DFT results

At the ωB97M-V without VV10//ωB97X-D3(BJ) level, gaseous CoF4 (name: cobalt tetrafluoride) shows a total dipole moment of 0.00 D.
At the ωB97M-V without VV10//ωB97X-D3(BJ) level, gaseous ZrH2Cl (name: chlorodihydridozirconium) (remark: a structure keeps a stray imaginary mode) shows a total dipole moment of 0.65 D.